Computed values

1. Ca5MnO6 (C2/m), (51-1) surface, ending in Ca5MnO6 over Ca5MnO6: r2SCAN+U Δz of surface O (positive away from the slab center) -0.05 Å, Δz of surface Ca (positive away from the slab center) 0.00 Å, Δz of surface Mn (positive away from the slab center) -0.21 Å
2. ZrMnSi(101) surface (Pnma, no. 62), ZrSi-terminated, with Zr beneath: DFT-r2SCAN Δz of surface Si (positive away from the slab center) -0.03 Å, Δz of surface Zr (positive away from the slab center) -0.11 Å
3. mercury hydroxyfluoride(010) surface (P212121, no. 19), OF-terminated, with Hg2H2 beneath: DFT-r2SCAN Δz of surface O (positive away from the slab center) -0.02 Å, Δz of surface F (positive away from the slab center) -0.17 Å
4. beta-tin(II) tetraborate(110) surface, O-terminated, with Sn beneath: DFT-r2SCAN Δz of surface O (positive away from the slab center) -0.05 Å
5. CuAuF5 (P-1), (01-1) surface, ending in F over F and CuAuF: DFT-r2SCAN Δz of surface F (positive away from the slab center) 0.03 Å
6. Nb6MnRh(211) surface (Pm-3, no. 200), terminated by 2 Nb, with Nb2MnRh beneath: DFT-r2SCAN Δz of surface Nb (positive away from the slab center) -0.25 Å
7. cubic double perovskite Sr2GaSbO6(110) surface, terminated by a half layer of O, with Sr2GaSbO2 beneath: DFT-r2SCAN Δz of surface O (positive away from the slab center) -0.23 Å
8. CuCrZrS4(110) surface (Imma, no. 74), terminated by a half layer of Cu, with S beneath: DFT-r2SCAN Δz of surface Cu (positive away from the slab center) -1.67 Å
9. Cd4OS3(110) surface (Pmn21, no. 31), CdO-terminated, with Cd beneath: DFT-r2SCAN Δz of surface O (positive away from the slab center) -0.31 Å, Δz of surface Cd (positive away from the slab center) -0.46 Å
10. BaCuAs(0001) surface (P63/mmc, no. 194), terminated by a half layer of Ba, with CuAs beneath: r2SCAN+rVV10 Δz of surface Ba (positive away from the slab center) -0.34 Å
11. Sc5AsS4(001) surface (Immm, no. 71), terminated by a half layer of ScAs, with ScS beneath: DFT-r2SCAN Δz of surface Sc (positive away from the slab center) -0.34 Å, Δz of surface As (positive away from the slab center) 0.13 Å
12. palladium(II) selenite(001) surface (P21/m, no. 11), Se-terminated, with 2 O beneath: r2SCAN+rVV10 Δz of surface Se (positive away from the slab center) 0.00 Å
13. TaNb4(121) surface (I4/m, no. 87), TaNb4-terminated, with TaNb4 beneath: DFT-r2SCAN Δz of surface Nb (positive away from the slab center) -0.10 Å, Δz of surface Ta (positive away from the slab center) -0.17 Å
14. Rb2HgO2 (I4/mmm), (001) surface, ending in Rb over O: DFT-r2SCAN Δz of surface Rb (positive away from the slab center) 0.01 Å
15. YPSe3S (P-1), (001) surface, ending in Se over SeS: r2SCAN+rVV10 Δz of surface Se (positive away from the slab center) 0.02 Å
16. BaGd2O4 (Fd-3m), (111) surface, ending in half a plane of Gd over Ba: DFT-r2SCAN Δz of surface Gd (positive away from the slab center) -0.24 Å
17. Ba3AlAs3(001) surface (Cmce, no. 64), Ba-terminated, with 2 Ba beneath: r2SCAN+rVV10 Δz of surface Ba (positive away from the slab center) 0.02 Å
18. Zr9Pt11(101) surface (I4/m, no. 87), terminated by a half layer of Pt, with Pt and Zr beneath: DFT-r2SCAN Δz of surface Pt (positive away from the slab center) -0.80 Å
19. Ti6Al2N(0001) surface (P-3m1, no. 164), Ti3Al-terminated, with N beneath: DFT-r2SCAN Δz of surface Al (positive away from the slab center) 0.09 Å, Δz of surface Ti (positive away from the slab center) -0.04 Å
20. Mg3Ta2O8 (C2/c), (001) surface, ending in half a plane of Mg over 2 O: DFT-r2SCAN Δz of surface Mg (positive away from the slab center) -1.16 Å
21. Ho2Zn(SO4)2(TeO3)2(001) surface (P-1, no. 2), terminated by a half layer of Zn, with O beneath: DFT-r2SCAN Δz of surface Zn (positive away from the slab center) -0.58 Å
22. high-temperature Ba3Y(BO3)3(31-42) surface, terminated by Ba (out of Ba3B3O4), with O, a half layer of O, a half layer of O, Ba2B3O4 (out of Ba3B3O4) and O beneath: DFT-r2SCAN Δz of surface Ba (positive away from the slab center) -0.22 Å
23. Sc2TeS2 (Immm), (011) surface, ending in S over Sc: r2SCAN+rVV10 Δz of surface S (positive away from the slab center) -0.05 Å
24. B1 strontium monosulfide(100) surface, SrS-terminated, with SrS beneath: r2SCAN+rVV10 Δz of surface Sr (positive away from the slab center) -0.05 Å, Δz of surface S (positive away from the slab center) 0.00 Å
25. petedunnite (CaZnSi2O6) (C2/c, no. 15), (11-1) slab, CaO-terminated, with SiO beneath: DFT-r2SCAN Δz of surface O (positive away from the slab center) -0.06 Å, Δz of surface Ca (positive away from the slab center) -0.22 Å
26. C5H4N2O5Pb(10-1) surface (P21/c, no. 14), terminated by H (out of CHN), with a half layer of Pb2H2O2, CN (out of CHN) and H2O2 beneath: r2SCAN+rVV10 Δz of surface H (positive away from the slab center) 0.12 Å
27. Ba3Ru2O7(101) surface (I4/mmm, no. 139), terminated by a half layer of Ba, with O, Ba and O beneath: DFT-r2SCAN Δz of surface Ba (positive away from the slab center) -0.17 Å
28. HfVO4(001) surface (C2/m, no. 12), O-terminated, with O and HfV beneath: r2SCAN+U Δz of surface O (positive away from the slab center) 0.05 Å
29. LaIrGe2(001) surface (Cmcm, no. 63), LaIrGe2-terminated, with LaIrGe2 beneath: DFT-r2SCAN Δz of surface La (positive away from the slab center) -0.21 Å, Δz of surface Ir (positive away from the slab center) -0.06 Å
30. Sr2Ni4InSb3 (P-4m2), (112) surface, ending in NiSb over Sr2Ni2InSb: DFT-r2SCAN Δz of surface Ni (positive away from the slab center) -0.35 Å, Δz of surface Sb (positive away from the slab center) -0.08 Å
31. alpha-Ga4GeO8 (C2/m), (001) surface, ending in O over Ga: DFT-r2SCAN Δz of surface O (positive away from the slab center) -0.05 Å
32. FeCo6Al5(010) surface (Cmmm, no. 65), Co2Al2-terminated, with FeCo2Al beneath: DFT-r2SCAN Δz of surface Al (positive away from the slab center) 0.01 Å, Δz of surface Co (positive away from the slab center) -0.03 Å